Simulation summary

formula & space group & case & theory & remark & total spin moment per cell [Bohr magnetons] & largest local magnetic moment (spin contribution) [Bohr magnetons] \\
\hline
Li$_{6}$ZnO$_{4}$ & P4$_{2}$/nmc & neutral Zn antisite on the Li site (site 2 of 2), periodic cell with 44 atoms & DFT (LDA) & doubtful: the moment doesn't fit the electron count, so bands are partly filled on this k-mesh & 0.890 & 0.201 \\
In$_{3}$GaAl$_{2}$N$_{6}$ & P3m1 & Zn at the In position (site 3 of 3), substituted fraction x = 1/9 & hybrid DFT (HSE06) & doubtful & 0.111 & 0.022 \\